With DFT-PBEsol, we obtain for LaRuNiAs<sub>2</sub> (No. 129) a bulk modulus of 145 GPa.

With v2-sregTM, we obtain for SrNiGa<sub>3</sub> (No. 107) a density of states within about 0.2 eV of the Fermi level of 0.503 states/eV per atom.

Calculations on a nanosheet of CoFCl (No. 11) (thickness 1 layer) with r²SCAN+rVV10 yield a cleavage energy of 0.2 J/m2.

Calculations on AgCu<sub>5</sub> (No. 38) with HISS yield a calculated band gap of 0.0 eV.

With HSEsol, we obtain for MgTl<sub>2</sub>SiTe<sub>4</sub> (No. 121) a hole mass (harmonic mean over directions) of 0.484 m_e.

With DFT-r2SCAN, we obtain for RbKTlFeO<sub>4</sub> (No. 82) (remark: not the ground state) a density of 5.155 g/cm³, a mean distance to the nearest neighbour of 2.142 Å, a lattice constant a of 6.034 Å, a lattice constant c of 7.940 Å, a mean distance from K to its 4 nearest neighbours of 2.814 Å and a mean distance from Rb to its 4 nearest neighbours of 2.762 Å.

Calculations on the (001) facet of ZnVO<sub>3</sub> (No. 62) (film thickness 5.0 Å) with DFT-r2SCAN yield a mean distance to the nearest neighbour of 1.822 Å, a distance between the film's outermost nuclei of 4.449 Å and a shortest distance between two atoms of 1.642 Å.

With DFT-HSE06, we obtain for Ge substituting for Al in CaAl2Te4 (Cccm) (1 in 12) a substitution energy of 1.9 eV.

Calculations on ordered CuBSTe<sub>0.5</sub>Se<sub>0.5</sub> (No. 5) with DFT-HSE06 yield a density of 5.249 g/cm³, a mean distance to the nearest neighbour of 2.107 Å, a lattice constant a of 10.78 Å, a lattice constant b of 5.130 Å, a lattice constant c of 5.479 Å and a β of the conventional cell of 118.9 °.

With DFT-HSE06, we obtain for LiLa<sub>2</sub>AuO<sub>2</sub>Se<sub>2</sub> (No. 115) a calculated widest gap near the Fermi level of 2.173 eV and a calculated gap between filled and empty levels of 2.173 eV.

With DFT-r2SCAN, we obtain for the (10-10) facet of AuCrTe<sub>2</sub> (No. 166) (film thickness 3.4 Å) a density of states within about 0.2 eV of the Fermi level of 0.462 states/eV per atom, a spin polarisation near the Fermi level of 64.28 % and a largest spin moment on one atom of 3.675 μB.

Calculations on a neutral Hf monovacancy (v<sub>Hf</sub>) in a sheet of HfVS<sub>2</sub>Se<sub>2</sub> (supercell size: 36 atoms) with DFT (LDA) yield a density of states within about 0.4 eV of the Fermi level of 0.406 states/eV per atom, a net spin moment of the cell of 0.046 μB and a largest spin moment on one atom of 0.040 μB.

Calculations on a neutral Pb-on-S antisite (next to 6 Pb) in BaPb2S3 (P-3m1) (24-atom cell) with optB86b-vdW (remark: doubtful: the moment doesn't fit the electron count, so bands are partly filled on this k-mesh) yield a calculated widest gap near the Fermi level of 0.303 eV and a calculated gap between filled and empty levels of 0.000 eV.

With DFT-r2SCAN, we obtain for the (010) facet of ordered LiBr<sub>0.5</sub>I<sub>0.5</sub> (No. 8) (film thickness 6.5 Å) an electron affinity of 1.6 eV.

Calculations on the (11-20) facet of Cs<sub>2</sub>NaFeH<sub>6</sub> (No. 164) (film thickness 6.2 Å) with DFT-PBEsol yield a net magnetic moment of 0.1 μB/atom.

With DFT (LDA), we obtain for CrPt<sub>5</sub> (No. 123) a density of states within about 0.2 eV of the Fermi level of 1.280 states/eV per atom and a largest spin moment on one atom of 0.001 μB.